crystal	space group	case	functional	remark	result	experiment
KScS2	C2	on the lattice of KAlS2	HSE06	doubtful	direction-averaged hole mass mh (harmonic mean) 1.937 m0	-
monoclinic Cu2SiS3	Cc	+3% biaxial strain in the (001) plane, other dimensions held	r²SCAN+D3(BJ)-ATM	-	direction-averaged hole mass mh (harmonic mean) 0.876 m0; strain energy 19.78 meV/atom; mean in-plane stress (negative in compression) 5.701 GPa	-
Cd2Sc3AlO8	No. 166	using the Zn2Sc3AlO8 cell parameters	PBEsol	-	direction-averaged hole mass mh (harmonic mean) 0.882 m0	-
ordered Sn0.25Ge0.75Se0.75Te0.25	No. 6	-	r²SCAN+rVV10	-	direction-averaged hole mass mh (harmonic mean) 0.384 m0	-
Cu2MoO4	No. 227	-	LDA	doubtful	direction-averaged hole mass mh (harmonic mean) 2.837 m0	-
NaLiTiF6	P312	-	TPSS	doubtful	direction-averaged hole mass mh (harmonic mean) 2.586 m0	-
Pb3Ti2O5F4	I4/mmm	at 4 GPa	r2SCAN	-	direction-averaged hole mass mh (harmonic mean) 1.470 m0	-
Sr3Ga3Ge2TaO14	No. 150	-	HSE06	doubtful	direction-averaged hole mass mh (harmonic mean) 3.108 m0	-
LuTiNO2	No. 74	-	WC	-	direction-averaged hole mass mh (harmonic mean) 0.247 m0	-
LiAg2BiCl6	No. 146	-	r2SCAN	doubtful	direction-averaged hole mass mh (harmonic mean) 2.392 m0	-
ordered Cd0.625Hg0.375S	No. 156	-	GLLB-SC	-	direction-averaged hole mass mh (harmonic mean) 0.345 m0	-
C10F8	P21/c	+0.8% uniaxial strain along [010]	rVV10	doubtful	direction-averaged hole mass mh (harmonic mean) 7.034 m0	-
Li6PO5I	F-43m	-	PBEsol	-	direction-averaged hole mass mh (harmonic mean) 3.052 m0	-
ordered Ga0.5Al0.5As	No. 156	using the GaAlP2 cell parameters	PBEsol	-	direction-averaged hole mass mh (harmonic mean) 0.239 m0	-
Rb2Se5	No. 12	-	PBEsol	-	direction-averaged hole mass mh (harmonic mean) 0.468 m0; arithmetic mean of the Voigt and Reuss shear moduli 10.48 GPa; Young's modulus E in the Hill approximation 26.44 GPa; νH 0.262; aggregate compressional wave velocity VP 2.687 km s⁻¹	-
SeO3	Cmcm	at 1 GPa	OFR2	doubtful	direction-averaged hole mass mh (harmonic mean) 3.269 m0	-
PbZrTi2O7	No. 11	using the PbHf2ZrO7 cell parameters	r2SCAN	-	direction-averaged hole mass mh (harmonic mean) 1.985 m0	-
KNiO6I	No. 149	[0001] axis strained uniaxially by +1.2%	PBEsol	doubtful	direction-averaged hole mass mh (harmonic mean) 4.370 m0	-
TlVF8	No. 38	[001] axis strained uniaxially by +1%	PBEsol	doubtful	direction-averaged hole mass mh (harmonic mean) 0.885 m0	-
C16H4Br4N4	No. 2	(100) in-plane biaxial strain of +3.6%	r²SCAN+D4	doubtful	direction-averaged hole mass mh (harmonic mean) 2.071 m0	-
SiC	P3m1	+1% uniaxial strain along [1-100]	r2SCAN	-	direction-averaged hole mass mh (harmonic mean) 0.635 m0; median energy of optical transitions 7.954 eV; strain energy 1.567 meV/atom; tension-positive uniaxial stress 4.940 GPa	unstrained SiC (α, P63mc): hole mass 1 m_e (weighted average)
Na2SiSe3	No. 14	-	r2SCAN	-	direction-averaged hole mass mh (harmonic mean) 2.510 m0	-
15R-ZnS	-	+4.5% (0001) biaxial strain, out-of-plane dimension fixed	PBEsol	-	direction-averaged hole mass mh (harmonic mean) 0.371 m0; strain energy 39.88 meV/atom; mean in-plane stress (negative in compression) 6.917 GPa	unstrained ZnS (wurtzite, P63mc): hole mass 0.6 m_e
Cs2Rb2AgAuP2	No. 5	+3.6% shear deformation between [010] and [100]	PBEsol	-	direction-averaged hole mass mh (harmonic mean) 1.787 m0; strain energy 0.422 meV/atom; stress in shear 0.116 GPa	-